Ba4Pt2ZnCuSb4 [Imm2], uniaxial strain ε = -2% along [001] by r2SCAN+D3(BJ)-ATM → volume per atom 29 Å^3/atom
GeAs2 [Pa-3] by DFT (PBEsol) → volume per atom 20 Å^3/atom